r2SCAN predicts that Sc₄Rh₂PdSn [R3̄m, rhombohedral] has a spectral width of the hyperbolic regime of 0.00 eV and an avg. Im ε_inter for λ from 800 to 2500 nm of 34.

r2SCAN gives Ba₂ScPd₄Sb₃ [P4̄m2, tetragonal] a spectral width of the hyperbolic regime of 0.00 eV and an avg. Im ε_inter for λ from 800 to 2500 nm of 23.

r2SCAN gives LaNiAu [P21/c] a spectral width of the hyperbolic regime of 0.00 eV and an avg. Im ε_inter for λ from 800 to 2500 nm of 35.

r2SCAN predicts that gamma-Ga [Cmcm, orthorhombic] has a spectral width of the hyperbolic regime of 0.00 eV and an avg. Im ε_inter for λ from 800 to 2500 nm of 124.

r2SCAN gives ScZrAl [I4mm] a spectral width of the hyperbolic regime of 0.00 eV and an avg. Im ε_inter for λ from 800 to 2500 nm of 38.

r2SCAN gives Sr₂NiPd₃As₄ [P4̄m2, tetragonal] a spectral width of the hyperbolic regime of 0.00 eV and an avg. Im ε_inter for λ from 800 to 2500 nm of 34.

r2SCAN predicts that Mg4RhPtIn2 [P-6m2] has a spectral width of the hyperbolic regime of 0.00 eV and an avg. Im ε_inter for λ from 800 to 2500 nm of 20.

r2SCAN gives NiAg₂Zn₅ [I4/mmm, tetragonal] a spectral width of the hyperbolic regime of 0.00 eV and an avg. Im ε_inter for λ from 800 to 2500 nm of 24.

r2SCAN gives Ca₂Cu₄InGa₃ [P4̄m2, tetragonal] a spectral width of the hyperbolic regime of 0.00 eV and an avg. Im ε_inter for λ from 800 to 2500 nm of 38.

r2SCAN gives IrPdB [P21/m] a spectral width of the hyperbolic regime of 0.00 eV and an avg. Im ε_inter for λ from 800 to 2500 nm of 30.

r2SCAN predicts that Sr2Au4AlGe3 [P-4m2] has a spectral width of the hyperbolic regime of 0.00 eV and an avg. Im ε_inter for λ from 800 to 2500 nm of 27.

r2SCAN predicts that YPd2Sn2 [I4/mmm] has a spectral width of the hyperbolic regime of 0.00 eV and an avg. Im ε_inter for λ from 800 to 2500 nm of 21.